Simulation summary

| Formula | Space group | Method | Atomic volume [Å3/atom] |
|---|---|---|---|
| NdBi₂ | #63 | r2SCAN+rVV10 | 30.6 |
| SnGe₃Te₄ | #160 | r2SCAN+rVV10 | 28.8 |
| Ag₄Al | #87 | DFT-r2SCAN | 16.8 |
| RbKAs | #166 | DFT-r2SCAN | 36.2 |
| Ni₃Au₆O₁₄ | #1 | r2SCAN+U | 15.9 |
| LaCo3O6 | Cmcm | DFT-r2SCAN | 11.5 |
| Mg₃Al₄C₄S | #194 | DFT-r2SCAN | 12.4 |
| Si₇P₈ | #12 | HSEsol | 21.5 |
| Rb₂TeSeS | #9 | r2SCAN+rVV10 | 33.1 |
| MgNiO₂ | #74 | r2SCAN+U | 9.2 |
| Ca₅Tm₁₀H₄O₁₀F₁₆ | #164 | DFT-PBEsol | 12.4 |
| Li₃MgUO₄N | #8 | DFT-r2SCAN | 10.3 |
| MgZn₃Se₄ | #121 | DFT-r2SCAN | 23.6 |
| K₄Ni₃F₁₀ | #139 | r2SCAN+U | 13.8 |
| CsPbCu₄Br₇ | #216 | r2SCAN+rVV10 | 28.9 |
| Ni₅MnTi₂O₁₂ | #146 | r2SCAN+U | 9.7 |